[r2SCAN] phosphorus replacing silicon at the interface between PdSi(001) and Si(111), areal density 0.65 × 10¹⁴ cm⁻² (remark: a nearly equal site gives another shift; an idealized interface; this method failed its lab check): change in n-type Schottky barrier height (doped − undoped) = 0.00 eV
[HSE06] Sn_Ga at the Pt(001)/GaAs(001) interface, areal density 1.56 × 10¹⁴ cm⁻² (remark: a coarse k-mesh; a lone dopant may differ; an idealized interface; the same calculation in r2SCAN failed its lab check on Si and Ge): change in n-type Schottky barrier height (doped − undoped) = 0.18 eV
[HSE06] Mg_In at the Au(001)/InP(001) interface, areal density 1.43 × 10¹⁴ cm⁻² (remark: a lone dopant may differ; an idealized interface; the same calculation in r2SCAN failed its lab check on Si and Ge): change in n-type Schottky barrier height (doped − undoped) = 0.16 eV
[r2SCAN] selenium replacing silicon at the interface between MoSi2(110) and Si(001), areal density 1.12 × 10¹⁴ cm⁻² (remark: an idealized interface; this method failed its lab check): change in n-type Schottky barrier height (doped − undoped) = -0.35 eV
[r2SCAN] bismuth replacing silicon at the interface between WSi2(110) and Si(001), areal density 0.56 × 10¹⁴ cm⁻² (remark: an idealized interface; this method failed its lab check): change in n-type Schottky barrier height (doped − undoped) = -0.07 eV
[r2SCAN] Sn replacing Si at the interface between C49-TiSi2(010) and Si(001), areal density 1.69 × 10¹⁴ cm⁻² (remark: an idealized interface; this method failed its lab check): change in n-type Schottky barrier height (doped − undoped) = 0.10 eV
[HSE06] aluminum replacing germanium at the interface between NiGe(212) and Ge(001), areal density 1.55 × 10¹⁴ cm⁻² (remark: a coarse k-mesh; an idealized interface; the same calculation in r2SCAN failed its lab check): change in n-type Schottky barrier height (doped − undoped) = 0.03 eV
[r2SCAN] Cl as an interstitial at the interface of NiSi(100) on Si(111), 1.3×10¹⁴ per cm² (remark: another sort of site lies lower; a lone dopant may differ; an idealized interface; this method failed its lab check): change in n-type Schottky barrier height (doped − undoped) = 0.15 eV
[r2SCAN] Si(001)/NiSi2(001) heterointerface with P atoms occupying Si sites, areal density 1.69 × 10¹⁴ cm⁻² (remark: the Fermi level reaches a band edge; an idealized interface; this method failed its lab check): change in n-type Schottky barrier height (doped − undoped) = -0.26 eV
[r2SCAN] Bi in place of Si at the interface of C54-TiSi2(311) on Si(111), 1.3×10¹⁴ per cm² (remark: an idealized interface; this method failed its lab check): change in n-type Schottky barrier height (doped − undoped) = -0.11 eV
[HSE06] C in place of As at the interface of Pt(001) on GaAs(001), 1.56×10¹⁴ per cm² (remark: a coarse k-mesh; an idealized interface; the same calculation in r2SCAN failed its lab check on Si and Ge): change in n-type Schottky barrier height (doped − undoped) = 0.17 eV
[HSE06] arsenic replacing silicon at the interface between NiSi(212) and Si(001), areal density 1.69 × 10¹⁴ cm⁻² (remark: a nearly equal site gives another shift; an idealized interface; the same calculation in r2SCAN failed its lab check): change in n-type Schottky barrier height (doped − undoped) = -0.37 eV
[r2SCAN] NiSi2(001)/Si(001) interface with La substituted for Ni, areal density 0.84 × 10¹⁴ cm⁻² (remark: another sort of site lies lower; the Fermi level reaches a band edge; an idealized interface; this method failed its lab check): change in n-type Schottky barrier height (doped − undoped) = -0.21 eV
[r2SCAN] H as an interstitial at the interface of CoSi2(001) on Si0.5Ge0.5(001), 1.62×10¹⁴ per cm² (remark: a nearly equal site gives another shift; an idealized interface; this method failed its lab check): change in n-type Schottky barrier height (doped − undoped) = 0.11 eV
[r2SCAN] Ge in place of Si at the interface of ZrSi2(010) on Si(001), 1.69×10¹⁴ per cm² (remark: an idealized interface; this method failed its lab check): change in n-type Schottky barrier height (doped − undoped) = -0.01 eV
[r2SCAN] S_Si substitutional impurity at the CoSi2(001)∥Si(001) interface, sevenfold-coordinated variant, areal density 1.69 × 10¹⁴ cm⁻² (remark: another sort of site lies lower; a lone dopant may differ; an idealized interface; this method failed its lab check): change in n-type Schottky barrier height (doped − undoped) = -0.16 eV